Computed values

Mo(CO)6 adsorbed on Ge(100)-(2×1), with one OH and one H on each dimer, and every OH on the same side of the row, coverage 0.78 per nm², intact / HSE06-D3//r2SCAN+rVV10 (remark: not checked against measurements) / adsorption energy (negative if bound): -0.67 eV
BH3 on Ru(0001) with 3.1 Me-amd nm⁻² preadsorbed, 1.59 nm² cell, Me-amd: N,N'-dimethylacetamidinate / rev-vdW-DF2 (remark: this method missed its lab check on clean surfaces) / adsorption energy (negative if bound): -2.65 eV
WCl5 adsorbed on bare bixbyite In2O3(111), coverage 0.56 per nm², intact / RPBE-D3//r2SCAN+rVV10 (remark: not checked against measurements; the gap nearly closes, so it's sensitive to the cell and method; at best metastable, as a reacted form is lower in r2SCAN+rVV10) / adsorption energy (negative if bound): -2.55 eV
HCHO adsorbed on the Ir (100) facet / optB88-vdW//rev-vdW-DF2 (remark: the same calculation in rev-vdW-DF2 missed its lab check) / adsorption energy (negative if bound): -1.37 eV / formation energy (against CH4(g), H2O(g) and H2(g)): 0.90 eV
Rh(C2H4)2(acetylacetonate) adsorbed on the Rh(111) surface pre-covered by 11.4 Al atoms per nm², 1.57 nm² cell, acac: acetylacetonate / r2SCAN+rVV10//rev-vdW-DF2 (remark: the same calculation in rev-vdW-DF2 missed its lab check on clean surfaces; the surface itself rearranges; it may split as it lands; the layer has a lower arrangement that the search missed; the search may have missed a lower arrangement of the layer; the slab's lower magnetic state isn't used) / adsorption energy (negative if bound): -5.28 eV
atomic N adsorbed on AlN(0001), with three F for every four top Al atoms, surface coverage 1.00 /nm² / ωB97M-V//r2SCAN+rVV10 (remark: not checked against measurements; the slab has an unscreened polarization field; a bond of the surface opens) / adsorption energy (negative if bound): -2.36 eV / adsorption energy (against half a free N2 molecule): 2.64 eV
SiMe2(NMe2)2 adsorbed on chlorinated rutile TiO2(110), with 2.6 terminal Cl and 2.6 bridging Cl per nm², coverage 0.87 per nm², intact / rev-vdW-DF2//r2SCAN+rVV10 (remark: not checked against measurements; the gap nearly closes, so it's sensitive to the cell and method; depends on the slab's thickness) / adsorption energy (negative if bound): -0.90 eV
HBr adsorbed on the α-quartz SiO2(0001) surface bearing 9.7 F atoms per nm², molecular adsorption, coverage 0.70 nm⁻² / rev-vdW-DF2//r2SCAN+rVV10 (remark: not checked against measurements) / adsorption energy (negative if bound): -0.15 eV